Computed values

At the RPBE//r2SCAN+rVV10 level, the reaction In-O-H* + Sn(NMe2)4 → In-O-Sn(NMe2)3* + HNMe2 (next cycle's ligand exchange; following O-H* + InMe3 → O-InMe2* + CH4 and then O-InMe2* + H2O → O-InMe(OH)* + CH4 and then O-InMe(OH)* + H2O → O-In(OH)2* + CH4; the grafted In is bonded to one O and one OH of the surface) on α-cristobalite SiO2(101) with 4.9 single silanols per nm² (1.63 nm² cell) (remark: not checked against measurements; the starting surface has a lower form) shows a ΔE_ads of the pre-reaction complex (negative when bound) of -0.38 eV, a reaction energy from separated reactants to separated products of -0.90 eV, a reaction energy from separated reactants to separated products at the most favorable site found of -0.85 eV, a reaction energy ΔEr before product desorption, referenced to the separated reactants of -0.41 eV and a desorption energy E_des of the gaseous product of -0.49 eV.